{"compound": "Nb5Fe", "space_group": "C2/m, No. 12", "method": "PET-OMat-S (machine-learned potential)", "volume [Å³ per atom]": 17.1}
{"compound": "Cs2Al2P2S", "space_group": "C2/m, No. 12", "system": "(010) face, 9.9 Å thick", "method": "WC", "ionization potential [eV]": 3.64}
{"compound": "Zr2Pd2Ag2InAl", "space_group": "P-4m2, No. 115", "system": "Sn replacing In, substitution level 1/4", "method": "r²SCAN", "lattice constant a [Å]": 4.616, "lattice constant c [Å]": 6.706, "mean distance from the doped site to its 14 nearest neighbours [Å]": 3.079, "change in volume per atom [%]": 0.087}
{"compound": "In2PSb", "space_group": "P3m1", "system": "Te substituting for P, 1 in 9", "method": "rev-vdW-DF2", "density of states within about 0.4 eV of the Fermi level [states/eV per atom]": 0.163}
{"compound": "SrNiF4", "space_group": "Cmc21", "system": "(010) surface, 14.3 Å film", "method": "HSE06", "remark": "not the ground state", "mean distance to the nearest neighbour [Å]": 2.068, "distance between the film's outermost nuclei [Å]": 13.09, "shortest distance between two atoms [Å]": 1.957}
{"compound": "Sr4Ca6PdIr3", "space_group": "P1, No. 1", "method": "PET-MAD-S 1.6 (machine-learned potential)", "transverse speed of sound in a polycrystal [km/s]": 1.758, "elastic Debye temperature [K]": 188.0}
{"compound": "monoclinic InTaO4", "system": "Re replacing Ta, substitution level 1/4", "method": "HSE06", "remark": "doubtful: it includes the strain energy of another functional's geometry", "substitution energy [eV]": 6.20}
{"compound": "Mg5Zn3O8", "space_group": "P2/m, No. 10", "system": "Li replacing Mg (site 2 of 3), substitution level 1/10", "method": "PET-OMat-S (machine-learned potential)", "substitution energy [eV]": 2.40}
{"compound": "Zr3S2Se3Te", "space_group": "Cm, No. 8", "system": "isolated sheet, 2L", "method": "HSE06+D3", "cleavage energy [J/m²]": 0.24}
{"compound": "TaCrN", "space_group": "P31m", "system": "O substituting for N (site 2 of 2), 1 in 9", "method": "PBEsol", "density of states within about 0.4 eV of the Fermi level [states/eV per atom]": 0.748}
{"compound": "Li2BeSn", "space_group": "F-43m, No. 216", "method": "PBEsol", "density of states within about 0.4 eV of the Fermi level [states/eV per atom]": 0.055}
{"compound": "NaGaGeS4", "space_group": "I-4, No. 82", "system": "Fe replacing Ge, substitution level 1/4", "method": "WC", "remark": "doubtful: it includes the strain energy of another functional's geometry", "substitution energy [eV]": 1.27}